DFT results

According to r2SCAN+rVV10, SnTe2 [P-3m1] has an ωp of 2.19 eV, a root mean square (RMS) electron velocity on the Fermi surface of 4.35 ×10⁵ m/s, a λ × ρ0 of 49.1 ×10⁻¹⁶ Ω m², a plasma frequency along the direction where it is lowest of 2.02 eV, a maximum Drude plasma frequency of 2.48 eV and an electrical resistivity times electron mean free path (ρ·λ) for transport along the best axis of 37.0 ×10⁻¹⁶ Ω m².

According to r2SCAN+rVV10, C4H14N16O2 [P-1, #2] has a VB1–VB2 splitting of 0.54 eV.

At the r2SCAN+U level, CeMn(AsO4)2 [I-4m2, #119] shows a shear modulus of elasticity of 46.4 GPa, a Young's modulus of elasticity of 124 GPa, a Poisson's coefficient ν of 0.34, a mass density of 5.06 g/cc, a modulus of hydrostatic compression of 124 GPa and a universal anisotropy index (5G_V/GR + KV/KR − 6) of 1.5.

According to DFT (r2SCAN), ScRh3Ga2 [P-3m1, #164] has an interband imaginary permittivity ε″ at 3 eV of 13 and an interband imaginary permittivity ε″ at 5 eV of 13.

According to DFT (r2SCAN), Sr3Pd3Si2 [Pnma, #62] has an electric field gradient Vzz at Si of 1.46 ×10²¹ V/m² and an EFG asymmetry (Si) of 0.92.

According to r2SCAN+rVV10, C8H3Cl2CuNO4 [P21/c, #14] has a computed energy band gap of 1.1 eV.

According to DFT (r2SCAN), Ti6Ir5Pd [C2/m, #12] has a number of electrons in occupied 3d states per Ti atom of 2.8, a centroid of the occupied Ti 3d PDOS (EF = 0) of -2.68 eV, a number of electrons in occupied 5d states per Ir atom of 8.0, a centroid of the occupied Ir 5d PDOS (EF = 0) of -3.63 eV, a number of electrons in occupied 4d states per Pd atom of 9.2 and a centroid of the occupied Pd 4d PDOS (EF = 0) of -4.21 eV.

According to DFT (r2SCAN), Sc2TiCo5Si2 [P4/mbm, #127] has a magnitude of CQ(Ti) of 12.0 MHz, a Ti NQR frequency ν_NQR (highest line) of 2.58 MHz, an electric field gradient Vzz at Si of 0.70 ×10²¹ V/m² and an EFG asymmetry (Si) of 0.40.

At the r2SCAN+rVV10 level, C3BiH9 [P-1, #2] shows a mean atoms-in-molecules (AIM) basin volume for C of 13.1 Å^3, a mean atoms-in-molecules (AIM) basin volume for Bi of 31.5 Å^3 and a mean atoms-in-molecules (AIM) basin volume for H of 7.1 Å^3.

According to r2SCAN shifted to the HSE06 gap, LaAgW2O8 [C2/m] has a RI at 589 nm (along b) of 2.13, a 589 nm refractive index for polarization 26° off the c-axis of 2.14 and a refractive index n at 13° from [100] (λ = 589 nm) of 2.19.

According to DFT (r2SCAN), Sr2NiPtIn4 [Amm2] has a real part of the dielectric constant at a wavelength of 633 nm of -0.59 and an imaginary part of the dielectric constant at a wavelength of 633 nm of 15.

At the r2SCAN+U level, NaLaFeWO6 [P21, #4] shows a shortest W–O bond length of 1.82 angstrom, a shortest Fe–O bond length of 2.03 angstrom, a shortest Na–O bond length of 2.39 angstrom and a shortest La–O bond length of 2.41 angstrom.